{"formula": "amorphous InGaZnO4 (cooled at 270 K/ps)", "case": "In atom (neighbours O at 2.07, 2.12, 2.17, 2.18 and 2.20 Å; nearest metal In at 3.29 Å; 6.44 Å from the defect) at an O vacancy holding one H (charge 0; as H on metal; the missing O was bonded to 2 In and 1 Zn; nearest metals In at 2.0 Å, Zn at 2.1 Å, In at 2.6 Å, Ga at 3.2 Å and Ga at 3.3 Å)", "xc": "HSE06 on r2SCAN geometries", "remark": "not checked against measurements; a learned potential made the glass; it may ionize in a larger cell; this method's Ga and In couplings were 30 to 70% too small in two measured radicals; the isotropic part lacks core polarization; this form is never the stable one in HSE06", "¹¹⁵In Fermi contact hyperfine coupling [MHz]": 246, "¹¹⁵In hyperfine coupling tensor principal component (smallest in magnitude) [MHz]": 243, "middle eigenvalue of the In-115 hyperfine matrix (ordered by magnitude) [MHz]": 243, "¹¹⁵In HFCC (largest-magnitude principal component) [MHz]": 252}